Calculated properties

S segregated at the Σ9 (221)[11̄0] symmetric tilt grain boundary in fcc Ag, areal solute density 1/0.76 nm⁻²
functional: DFT (r2SCAN)
remark: this method missed its lab check
E_seg at the most favorable segregation site, relative to a substitutional site in bulk Ag (negative if bound): -0.38 eV